crystal & symmetry & case & theory & result & measured \\
\hline
SrHSeI & P6$_{3}$mc & - & r2SCAN+rVV10 & total magnetic moment per atom 0.00 μ_B/atom & - \\
RhAsS & P2$_{1}$3 & - & r2SCAN meta-GGA & heat of formation -0.74 eV per atom & - \\
VReBr$_{6}$ & Pnnm & - & r2SCAN+U+rVV10 & theoretical minimum direct band gap 1.21 eV & - \\
L-Mg$_{2}$NF & - & - & HSE06 hybrid DFT & theoretical energy gap 3.60 eV & - \\
FrFeF3 & C2/c & - & HSE06 hybrid DFT & heat of formation -2.66 eV per atom & - \\
LiMnS$_{2}$ & I4$_{1}$/amd & - & r2SCAN meta-GGA & total magnetic moment per atom 0.00 μ_B/atom & - \\
LiSrNbS$_{4}$ & I$\bar{4}$ & - & DFT (PBE) & total magnetic moment per atom 0.00 μ_B/atom & - \\
SrCaFe4As4 & Cmmm & - & r2SCAN meta-GGA & max. atomic moment 2.83 μ_B; μ_0M_s 0.00 T; absolute value of the spin polarization at E$_{F}$ 0.0 %; energy gain of the FM state over the most stable alternative spin configuration -189 meV per magnetic atom & - \\
calcite-type NaNO$_{3}$ & - & - & r2SCAN meta-GGA & heat of formation -1.00 eV per atom & formation enthalpy -467.9 kJ/mol, or -0.9699 eV/atom (298 K) \\
GdAsO$_{4}$ & Cmcm & - & DFT (PBE) & volume per atom 15.6 Å^3/atom & - \\
TaCCl$_{4}$F$_{4}$ & P1 & - & r2SCAN+rVV10 & total magnetic moment per atom 0.00 μ_B/atom & - \\
Sc$_{2}$Ni$_{2}$GeTe & P$\bar{4}$m2 & - & DFT (PBE) & volume per atom 18.0 Å^3/atom & - \\
(C$_{2}$H$_{3}$N)(CNI) & R3m & - & HSE06 hybrid DFT & theoretical minimum direct band gap 6.20 eV & - \\
YMnIn & Amm2 & - & r2SCAN meta-GGA & heat of formation -0.39 eV per atom & - \\
Bi$_{2}$TeS$_{2}$ & C2/m & - & HSE06 hybrid DFT & theoretical energy gap 0.75 eV & - \\
BaSiP2 & C2/c & - & r2SCAN+rVV10 & mass density 3.59 g/cc; cohesive energy 4.28 eV per atom & - \\
NaAgF$_{3}$ & C2/c & - & r2SCAN meta-GGA & total magnetic moment per atom 0.00 μ_B/atom & - \\
CsAcCl4 & I41/amd & no spin & DFT (PBE) & mass density 4.00 g/cc; cohesive energy 4.03 eV per atom & - \\
K$_{3}$SI & Pm$\bar{3}$m & - & r2SCAN+rVV10 & volume per atom 41.9 Å^3/atom & - \\
calciotantite (CaTa$_{4}$O$_{11}$) & - & - & HSE06 hybrid DFT & heat of formation -3.06 eV per atom & - \\
KTiF$_{4}$ & Cmcm & - & r2SCAN+rVV10 & volume per atom 15.4 Å^3/atom & - \\
CrFeCoB$_{4}$ & Imm2 & - & DFT (PBE) & total magnetic moment per atom 0.10 μ_B/atom & - \\
BaCeO$_{3}$ & Pnma & - & DFT (PBE) & total magnetic moment per atom 0.00 μ_B/atom & - \\
Ni$_{4}$CuBeAl$_{2}$ & R$\bar{3}$m & without spin polarization & r2SCAN meta-GGA & mass density 6.94 g/cc; cohesive energy 4.62 eV per atom; density of states at the Fermi energy 0.55 per eV per atom & - \\